r²SCAN predicts that BaIr2P2 (space group I4/mmm) has a ħω_ph at 50% of cumulative ρ(77 K) of 9.5 meV.

PBEsol + spin-orbit coupling predicts that SrPt3P (space group P4/nmm) has a ħω_ph at 50% of cumulative ρ(77 K) of 5.8 meV.

r²SCAN predicts that Mo2RhPt (space group Pmm2) has a ħω_ph at 50% of cumulative ρ(77 K) of 20 meV.

PBEsol + spin-orbit coupling gives C15 HfW2 (space group Fd-3m) a ħω_ph at 50% of cumulative ρ(77 K) of 17 meV.

PBEsol + spin-orbit coupling gives HfGeS (space group P4/nmm) a ħω_ph at 50% of cumulative ρ(77 K) of 14 meV.

r²SCAN predicts that Pd3Si (space group Pnma) has a ħω_ph at 50% of cumulative ρ(77 K) of 11 meV.

r²SCAN gives ordered W0.875Mo0.125 (space group Im-3m) a ħω_ph at 50% of cumulative ρ(77 K) of 20 meV.

r²SCAN gives Ti4C3O (space group Cmmm) a ħω_ph at 50% of cumulative ρ(77 K) of 27 meV.